LDA run on LiInO2 [P6_3/mmc] finished: enthalpy of formation = -1.93 eV/atom
GGA-PBE run on γ-MoC [P-6m2], pressurized to 3 GPa finished: electronic density of states near the Fermi level (within about 0.2 eV) = 0.214 states/eV per atom, average band velocity magnitude at EF = 5.554 10⁵ m/s, orientationally averaged unscreened plasma frequency = 4.197 eV, intraband plasma frequency ωp (E ∥ ab) = 4.355 eV, intraband plasma frequency ωp (E ∥ c) = 3.862 eV, ρ0λ averaged over transport directions = 16.47 10⁻¹⁶ Ω m²
LDA run on Hf3AlC [Pm-3m] finished: enthalpy of formation = -0.54 eV/atom
GGA-PBEsol run on FeNiSbI [P3m1] finished: mean atomic volume = 17.8 Å^3/atom